C on Ga's site with added H near the interface of Si3N4 on the polar faces of GaN (0.5 Å into the GaN from interface 1, the Ga face, (0001), of GaN against Si3N4) was studied in r2SCAN (remark: one site in one model; includes a wider rearrangement of the stack; not checked against measurements), where its binding energy (positive if bound) relative to interstitial H 4.9 Å into the GaN, Fermi level at the CBM of GaN equals 2.67 eV.